Computed values

According to PBEsol, the (100) ordered Cd₀.₂Hg₀.₈Se₀.₆Te₀.₄ surface [No. 44] (slab thickness = 6.7 Å) has a surface formation energy of 0.23 J m⁻². At the r²SCAN+rVV10 level, Sn₂CuMnS₆ [No. 6] shows a magnetic moment of 0.45 μB/atom. At the PBEsol level, the (010) Sn₅S₆ surface [No. 12] (slab thickness = 11.2 Å) shows an electron affinity of 4.48 eV. At the LDA level, PtAl4Ge [P4/mmm] (remark: doubtful: it includes the strain energy of another functional's geometry) shows a formation energy per atom of -0.47 eV/atom. At the r2SCAN level, Ga₄Ni₃CoPt₄ [No. 2] shows an average distance between Co and its 12 nearest neighbours of 2.652 angstrom. At the r2SCAN level, La substituting for Nd in NdP [Fm-3m] (1 in 16) (remark: doubtful) shows a substitution energy E_sub of -0.02 eV. At the r2SCAN level, the (100) NbCa₂N₃ surface [No. 15] (slab thickness = 9.2 Å) shows a theoretical E_g of 2.03 eV. At the MACE-MPA-0 (machine-learned potential) level, the (101) surface of FeSn4 [P4/mcc] (8.5 Å film) shows a surface formation energy of 0.51 J m⁻². According to r2SCAN, a (001) film of GeTe2 (about 12 Å thick, with S for the outermost Te) has an electron affinity of 4.72 eV. At the HSE06 level, Pd₅YTe [No. 123] shows a density of states within about 0.4 eV of the Fermi energy of 0.270 states/eV per atom. According to r²SCAN+SOC, substitutional Rh in Au [No. 229] (site fraction 1/32) has a density of states within about 0.4 eV of the Fermi energy of 0.348 states/eV per atom. According to HSE06, a neutral Pt-site vacancy in Al₂PdPtZr₂ [No. 187] (36-atom simulation cell) has a density of states within about 0.4 eV of the Fermi energy of 0.490 states/eV per atom. According to r²SCAN+D3(BJ), substitutional Ga on the Zn site in ZnSr₂O₃ [No. 15] (site fraction 1/4) has a substitution energy E_sub of 0.82 eV. At the rev-vdW-DF2 level, Ga substituting for Al in Sr3HfAl2O9 [P-3m1] (16.7% Ga) shows a density of states within about 0.4 eV of the Fermi energy of 0.595 states/eV per atom. According to r2SCAN, substitutional Cd on the Ga site in GaAg₂BO₄ [No. 82] (site fraction 1/5) has a net spin magnetic moment per cell of 1 Bohr magnetons and a largest on-site spin moment of 0.086 Bohr magnetons. At the HSE06 level, the (112̄0) Sn₄CuCo surface [No. 166] (slab thickness = 8.8 Å) (remark: doubtful) shows a density of states within about 0.2 eV of the Fermi energy of 0.252 states/eV per atom. At the r2SCAN level, a neutral Ni-site vacancy (next to 10 Co, 1 Ni and 1 Pd) in Ni₂Pd₃Co₁₁ [No. 6] (32-atom simulation cell) shows a density of states within about 0.4 eV of the Fermi energy of 0.834 states/eV per atom, a DOS spin polarization near E_F of -69.03 %, a net spin magnetic moment per cell of 45.67 Bohr magnetons and a largest on-site spin moment of 2.098 Bohr magnetons. At the r²SCAN+rVV10 level, substitutional Li on the Nb site in A15 Nb₃Te (site fraction 1/24) shows a density of states within about 0.4 eV of the Fermi energy of 0.521 states/eV per atom. At the HSE06 level, the (010) Sc₃P surface [No. 62] (slab thickness = 8.3 Å) shows a theoretical E_g of 0.00 eV. At the vdW-DF-cx level, Pd substituting for Pt in MgTiIrPt [I-4m2] (1 in 8) (remark: doubtful: it includes the strain energy of another functional's geometry) shows a substitution energy E_sub of 0.58 eV. According to SevenNet-l3i5+D3(BJ) (machine-learned potential), MgS₂C₂O₆F₆ [No. 148] has a G_VRH of 10.26 GPa, a VRH Young's modulus of 24.77 GPa, a c11 of 33.58 GPa, a c12 of -0.52 GPa, a c13 of 7.15 GPa and a c33 of 32.95 GPa. According to r²SCAN+rVV10, the (010) ScY₅N₆ surface [No. 12] (slab thickness = 5.1 Å) has a surface formation energy of 2.89 J m⁻². According to HISS, a 2D slab of UO₂F₂ [No. 166] (2 layers thick) has a theoretical min. direct gap of 6.467 eV and a directional harmonic mean hole mass ⟨1/m_h*⟩⁻¹ of 5.199 m₀. At the HLE17 level, the (010) surface of TlHClBr [Cm] (7.5 Å film) shows an ionization potential of 7.40 eV.